Sc2CoSiN4 in P-6m2 | PBEsol (remark: doubtful) | density of states within about 0.2 eV of the Fermi level 0.751 states/eV per atom | spin polarisation near the Fermi level -12.90 %
TmMg in Pm-3m | r2SCAN (remark: doubtful: the average over energy may be far from the value at the Fermi level itself, and can even change the other way) | density of states within about 0.2 eV of the Fermi level 4.103 states/eV per atom | mean Fermi velocity 1.027 10⁵ m/s | spin polarisation near the Fermi level -80.21 %
CaYPS in P4/mmm, -0.8% biaxial strain in the (100) plane | PBE | density of states within about 0.2 eV of the Fermi level 0.029 states/eV per atom
Pt3NiGe2Si2 in Pm | PBEsol | density of states within about 0.2 eV of the Fermi level 0.276 states/eV per atom
cubic Laves phase NaAu2, at a pressure of 2.5 GPa | PBEsol | density of states within about 0.2 eV of the Fermi level 0.225 states/eV per atom
Fe2Co3Pt3 in P-4m2 | PBEsol | density of states within about 0.2 eV of the Fermi level 0.837 states/eV per atom | spin polarisation near the Fermi level -53.20 % | largest spin moment on one atom 3.013 μB
ZrMo2 Laves phase | PBE | density of states within about 0.2 eV of the Fermi level 0.566 states/eV per atom
Nb in Im-3m | PBE+rVV10L | density of states within about 0.2 eV of the Fermi level 1.555 states/eV per atom | mean Fermi velocity 5.489 10⁵ m/s
Hf2NbVSi4 in Pmmm, fixed Ti2NbVSi4 cell | PBE | density of states within about 0.2 eV of the Fermi level 0.515 states/eV per atom
HfZrVN3 in Imm2, +2% biaxial (001) strain at constant perpendicular cell length | PBEsol | density of states within about 0.2 eV of the Fermi level 0.464 states/eV per atom | spin polarisation near the Fermi level 22.12 % | largest spin moment on one atom 1.322 μB | energy relative to the unstrained cell 15.53 meV/atom | mean in-plane stress, positive in tension 11.34 GPa
ordered Sn0.375Si0.625 in R3m, +2% biaxial (0001) strain at constant perpendicular cell length | PBE (remark: doubtful) | density of states within about 0.2 eV of the Fermi level 0.031 states/eV per atom
AgCrSeTe in R3m, +3% biaxial strain parallel to (0001) | optB88-vdW | density of states within about 0.2 eV of the Fermi level 0.499 states/eV per atom | mean Fermi velocity 3.110 10⁵ m/s | spin polarisation near the Fermi level 99.76 % | largest spin moment on one atom 3.203 μB | energy relative to the unstrained cell 10.11 meV/atom | mean in-plane stress, positive in tension 1.972 GPa
PtGe2 in I4/mmm | AM05 | density of states within about 0.2 eV of the Fermi level 0.518 states/eV per atom | mean Fermi velocity 6.830 10⁵ m/s
Li2PdCd in Fm-3m | r2SCAN | density of states within about 0.2 eV of the Fermi level 0.312 states/eV per atom | mean Fermi velocity 9.385 10⁵ m/s
CrMoN2 in P-3m1, -2% biaxial strain parallel to (10-10) | PBE (remark: doubtful) | density of states within about 0.2 eV of the Fermi level 0.668 states/eV per atom | mean Fermi velocity 4.309 10⁵ m/s | energy relative to the unstrained cell 18.46 meV/atom | mean in-plane stress, positive in tension -16.10 GPa
TaN in P-6m2, fixed WN cell | rSCAN | density of states within about 0.2 eV of the Fermi level 0.025 states/eV per atom
MoReS4, sheet, +0.5% uniaxial strain along a shortest lattice vector | PBE | density of states within about 0.2 eV of the Fermi level 0.512 states/eV per atom
Ni in Fm-3m | PBE | density of states within about 0.2 eV of the Fermi level 1.591 states/eV per atom | mean Fermi velocity 2.945 10⁵ m/s | spin polarisation near the Fermi level -78.73 % | largest spin moment on one atom 0.666 μB | shear modulus (Hill average) 95.85 GPa | Young's modulus (Hill average) 247.6 GPa; vs measured: ordered moment = 0.6 μB (fcc, for Ni, 0 K, neutron diffraction), shear modulus = 80 GPa, Young's modulus = 210 GPa (approximate)
Ag3Cu3AlSn in Pm, +3.6% biaxial strain in the (001) plane | r2SCAN | density of states within about 0.2 eV of the Fermi level 0.276 states/eV per atom
Pt4SiGe3 in Pm | PBE | density of states within about 0.2 eV of the Fermi level 0.253 states/eV per atom
Pt6GeSi2 in P-62m, +2% biaxial strain parallel to (0001) | PW91 | density of states within about 0.2 eV of the Fermi level 0.205 states/eV per atom
Nb2CN in P4/nmm, -1.6% [001] uniaxial strain | LDA | density of states within about 0.2 eV of the Fermi level 0.418 states/eV per atom
Pt3TeSe5 in P3m1 | r2SCAN+D3(BJ) | density of states within about 0.2 eV of the Fermi level 0.281 states/eV per atom
Pd3Au3Sn2 in P-6m2, on the lattice of Ni3Au3Sn2 | optB86b-vdW | density of states within about 0.2 eV of the Fermi level 0.362 states/eV per atom
FeCo7 in Pmm2 | PBE | density of states within about 0.2 eV of the Fermi level 0.972 states/eV per atom | spin polarisation near the Fermi level -66.28 % | largest spin moment on one atom 2.445 μB
rock-salt ZrN in Fm-3m, -2.4% [001] uniaxial strain | PBEsol | density of states within about 0.2 eV of the Fermi level 0.325 states/eV per atom | mean Fermi velocity 10.23 10⁵ m/s
CsNS in Amm2 | r2SCAN | density of states within about 0.2 eV of the Fermi level 0.923 states/eV per atom | mean Fermi velocity 2.993 10⁵ m/s
ZrBi in P63/mmc | r2SCAN | density of states within about 0.2 eV of the Fermi level 0.500 states/eV per atom
Co2Pd2Mn in R3m, -1.2% biaxial strain in the (0001) plane | PBEsol (remark: doubtful) | density of states within about 0.2 eV of the Fermi level 1.187 states/eV per atom | largest spin moment on one atom 3.209 μB | energy relative to the unstrained cell 4.303 meV/atom
ordered Ta0.2Nb0.8N in R-3m | PBEsol | density of states within about 0.2 eV of the Fermi level 0.457 states/eV per atom
HfVMn in Imma, +1% [001] uniaxial strain | LAK | density of states within about 0.2 eV of the Fermi level 0.495 states/eV per atom
ordered W0.875Mo0.125 in C2/m, +2.4% biaxial strain parallel to (001) | PBEsol | density of states within about 0.2 eV of the Fermi level 0.498 states/eV per atom | energy relative to the unstrained cell 30.12 meV/atom | mean in-plane stress, positive in tension 12.22 GPa